Simulation summary

Calculations on CoSnSb2 (space group R3m) with LDA yield a formation energy per atom of 0.24 eV per atom.